Q: What does LAK on r²SCAN geometries give for a Zn atom (neighbours O at 2.01, 2.01, 2.06 and 2.06 Å; H at 2.02 Å; nearest metal Ga at 2.83 Å; 1.8 Å from the defect) at an O vacancy holding one H (charge 0; as H on metal; the missing O was bonded to 2 In, 1 Ga and 1 Zn; nearest metals Ga at 1.8 Å, Zn at 1.8 Å, In at 2.3 Å, In at 3.5 Å and In at 3.6 Å) in a-InGaZnO<sub>4</sub> (cooling rate 270 K/ps) (remark: a learned potential made the glass; this form is never the stable one in HSE06)?
A: The integrated s spin density within the atom's PAW sphere is 0.002 electrons, the p-projected spin density integrated over the atomic PAW sphere is 0.001 electrons and the d-projected spin population within the atomic PAW sphere is 0.004 electrons.